{"compound": "C", "system": "Li substituting for C in a sheet, 3.12% Li", "method": "DFT (PBE)", "remark": "doubtful: the moment doesn't fit the electron count, so bands are partly filled on this k-mesh", "net spin moment of the cell [μB]": 2.555, "largest spin moment on one atom [μB]": 0.244}
{"compound": "trigonal Ga3AlP3Sb", "space_group": "P3m1, #156", "system": "Zn_Ga center (site 1 of 3), substitution level 1/12", "method": "DFT (PBE)", "remark": "doubtful", "net spin moment of the cell [μB]": 0.366, "largest spin moment on one atom [μB]": 0.035}
{"compound": "gamma-lithium boronitride", "system": "C_N center, substitution level 1/8", "method": "DFT (PBEsol)", "remark": "doubtful", "net spin moment of the cell [μB]": 1}
{"compound": "tetragonal KLaTi2O6", "space_group": "P4/mmm, #123", "system": "neutral v_Ti center, 40 atoms/cell", "method": "DFT-LDA", "remark": "doubtful: the moment doesn't fit the electron count, so bands are partly filled on this k-mesh", "net spin moment of the cell [μB]": 2.659, "largest spin moment on one atom [μB]": 0.354}